First-principles data

* (0 1 0) PtCs4O4 surface (C2/m), film thickness 9.9 Å: SG4 work function Φ 3.16 eV
* ordered Cd0.2Zn0.8S0.2Se0.8 (I-4m2), neutral interstitial H (H_i), periodic cell with 30 atoms: r2SCAN+D4 net spin magnetic moment per cell 0.969 μB, maximum local spin moment 0.118 μB